Calculated properties

- SnInCu₈Y₂(101) slab (No. 115): r²SCAN specific surface energy 1.26 J/m^2
- Cu2HfO3 (Cm), (100) surface: r²SCAN specific surface energy 0.84 J/m^2
- Zr₇Te₁₂ (No. 156): r²SCAN volume per atom 30.4 Å³/atom
- LiBa3LaSi2N6 (Cc): r²SCAN density ρ 5.07 g/cm3, cohesive energy of the solid 4.99 eV/atom